DFT results

According to r2SCAN ΔSCF on r2SCAN+rVV10 geometries, a surface Hf atom (bonded to 6 O, and to O of the adsorbate; 2.0 Å below the adsorbate-free surface's top heavy atom) beside intact adsorbed hexafluoroacetylacetone (enol) on OH-terminated m-HfO2(-111) (terminal OH: 2.3 nm⁻², bridging OH: 2.3 nm⁻²) (areal coverage of 0.76 per square nanometer) (remark: its lab check passed, but had no case like this; at best metastable, as a reacted form is lower; a bond of the surface opens; less sure for a transition metal in a compound) has a Hf 4f7/2 core-level shift with respect to the substrate line of 0.06 eV, a Hf 4f7/2 CLS in the initial-state approximation, relative to the substrate peak of 0.01 eV and a final-state component of the Hf 4f7/2 CLS (referenced to the substrate line) of 0.05 eV. At the r2SCAN ΔSCF on r2SCAN+rVV10 geometries level, a Hf atom (in C7H12HfNO; bonded to O, N and 5 C, and to O of the surface) of the adsorbed product of the step O-Hf(C5H5)(NMe2)2* + H2O → O-Hf(C5H5)(NMe2)(OH)* + HNMe2 (earlier: HfCp(NMe2)3 binds at O-H and loses NMe2 as HNMe2) on (101) face of alpha-cristobalite SiO2 carrying 4.9 hydroxyls per square nanometre as single silanols (areal coverage of 0.61 per square nanometer) (remark: not checked against measurements; the product may have lower forms; less sure for a transition metal in a compound) shows a Hf 4f7/2 XPS chemical shift relative to hafnium bonded to 3 N and 5 C in gaseous cyclopentadienyl tris(dimethylamino)hafnium of 1.32 eV, an initial-state part of the Hf 4f7/2 shift (relative to Hf bonded to 3 N and 5 C in gaseous HfCp(NMe2)3) of 1.56 eV and a final-state (screening) part of the Hf 4f7/2 shift (relative to Hf bonded to 3 N and 5 C in gaseous HfCp(NMe2)3) of -0.24 eV.